Simulation summary

According to r²SCAN+rVV10, the Mg3Cd(O2)F6(01-12) surface [R-3] has a VBM depth below vacuum of 6.9 eV.
According to DFT (r2SCAN), W6MoReSi16 [Pmma] has a B_0 of 233 GPa.
At the r²SCAN+rVV10 level, Ce2Y2O7 [Fd-3m] shows a density ρ of 6.13 g cm⁻³, an energy above the convex hull of competing phases of 146 meV atom⁻¹ and a cohesive energy (E_coh) of 7.09 eV/atom.
At the r²SCAN+rVV10 level, the half-Heusler ScPtSb(100) surface (atoms: as cut) shows an ionization potential (semilocal DFT) of 4.17 eV and an electron affinity at the semilocal level of 3.42 eV.
At the HSEsol level, Cs24PdTh12Se35 [Cm] shows a cell volume per atom of 37 Å^3/atom.
According to DFT (r2SCAN), the LiCa7Te8F48(100) surface [I4mm] has a surface energy per unit area of 0.1 J/m^2.
According to r²SCAN+rVV10, Ti15S28 [P-1] has a B_0 of 52 GPa.
According to DFT (r2SCAN), Lu15Co16Ni17 [R-3m] has a cell volume per atom of 14 Å^3/atom.
At the DFT (r2SCAN) level, Li8HfO6 [R-3] shows a B_0 of 106 GPa.
At the DFT (r2SCAN) level, NbNi2Si2 [I4/mmm] shows a B_0 of 208 GPa.
According to DFT (r2SCAN), VZn3Ga3 [R-3m] has a B_0 of 106 GPa.
According to r²SCAN+rVV10, Cu16Cd8Sn7MoTe24Se7Br [Cm] (remark: the magnetic order is undecided) has a largest local moment of 2.13 μ_B, a spontaneous magnetization of 0.02 T and a min(E_non-FM) − E_FM of 0.0 meV per magnetic atom.
According to DFT (r2SCAN), the Mg2MoO5(100) surface [C2/m] has a surface energy per unit area of 0.5 J/m^2.
According to DFT (r2SCAN), the SrLa7Al8O24(21-31) surface [Pm-3m] has a surface energy per unit area of 1.6 J/m^2.
At the DFT (r2SCAN) level, the Lu4GaTe3(10-1) surface [P2/c] (remark: on (10−1), with the saddle 0.25 eV below the gas) shows a r2SCAN NH3(g) dissociative chemisorption barrier of 0.00 eV.
According to hybrid DFT (HSE06), In4Sn3O12 [P-1] has a calculated direct band gap of 2.80 eV. Experiment gives In4Sn3O12 (R-3) an optical gap of 3.5 eV (rough estimate from transmission spectrum, degenerate n-type sputtered film, optical transmission).
At the hybrid DFT (HSE06) level, rhombohedral WS2 shows a calculated band gap E_g of 1.5 eV. Experimentally, it has an optical gap of 2.07 eV (3R).
According to DFT (r2SCAN), PdSn [P63/mmc] has a shear modulus of 30 GPa and a Young's modulus (Y) of 84 GPa.
According to DFT (r2SCAN), Li2Ni2Ga3 [R-3m] has a net spin moment of 0.0 μ_B/atom.
At the DFT (r2SCAN) level, Ba2ZnP2 [Ibam] shows a net spin moment of 0.0 μ_B/atom.
According to r²SCAN+U, GaCrMoO6 [P4_2nm] has a shear modulus of 107 GPa and a Young's modulus (Y) of 276 GPa.
According to r²SCAN+rVV10, BaLu2Hf4S12 [Cmcm] has a calculated direct band gap of 2.32 eV.
At the DFT (r2SCAN) level, PdZr2N3 [P2_1/m] shows a cell volume per atom of 14 Å^3/atom.
According to a fit to the RPA's screening (on r²SCAN's bands), ScAlO3 perovskite [Pnma] has an inverse screening radius of 1.49 Å⁻¹.